Computed values

We ran GGA-PBEsol on SnPb7S2Se4Te2 (space group I4/mmm) (remark: doubtful: the cell and its end members may not have kept one structure) and found that its mixing enthalpy with respect to P4/mmm Sn4SSe2Te and P4/mmm Pb4SSe2Te is 7.597 meV atom⁻¹.